Simulation summary

Br2 C1 La2 (R$\bar{3}$m, #166)
functional: r²SCAN
ε$_∞$: 7.14

Na3Dy2(BO3)3 (C2)
functional: r²SCAN
ε$_∞$: 2.98
lowest optical phonon frequency at Γ: 89 1/cm
highest zone-centre vibrational frequency including the LO shift: 1408 1/cm

lead bromochloride (PbBrCl) (P4/nmm, #129)
functional: r²SCAN
ε$_∞$: 4.72

Cd1 Na2 O4 Si1 (Pmn2$_1$, #31)
functional: r²SCAN
ε$_∞$: 2.78
lowest optical phonon frequency at Γ: 64 1/cm
highest zone-centre vibrational frequency including the LO shift: 967 1/cm
mean wavenumber of the polar vibrational modes: 252 1/cm

As4 Be1 Cd1 Si2 (I$\bar{4}$, #82)
functional: r²SCAN
ε$_∞$: 10.67

Bi2 K1 O6 Sb1 (R3, #146)
functional: r²SCAN
ε$_∞$: 4.46
lowest optical phonon frequency at Γ: 71 1/cm
highest zone-centre vibrational frequency including the LO shift: 735 1/cm
mean wavenumber of the polar vibrational modes: 108 1/cm

Na2TeI2Cl4 (C2/m)
functional: r²SCAN
ε$_∞$: 4.54

brannerite-type magnesium metavanadate
functional: r²SCAN
ε$_∞$: 4.67
lowest optical phonon frequency: 158 1/cm
highest zone-centre vibrational frequency including the LO shift: 1014 1/cm
dielectric factor 1/ε∞ − 1/ε0 in the Fröhlich coupling: 0.144

Cd1 Cs2 Sn4 (Imm2, #44)
functional: r²SCAN
ε$_∞$: 7.34

bismuth(III) oxide (Bi$_2$O$_3$) (C2/m, #12)
functional: r²SCAN
ε$_∞$: 6.59
lowest optical phonon frequency: -110 1/cm
highest zone-centre vibrational frequency including the LO shift: 566 1/cm

strontium oxide (SrO) (P$\bar{6}$m2, #187)
functional: r²SCAN
ε$_∞$: 3.63
lowest optical phonon frequency at Γ: 212 1/cm
highest zone-centre vibrational frequency including the LO shift: 489 1/cm
mean wavenumber of the polar vibrational modes: 230 1/cm
expt.: SrO (rock-salt, Fm-3m): electronic permittivity = 3.2

neodymium oxybromide (NdOBr) (P4/nmm, #129)
functional: r²SCAN
ε$_∞$: 4.41